[r2SCAN meta-GGA] ordered K1.5Na0.5Ga3 [I4mm]: volume = 26 Å^3/atom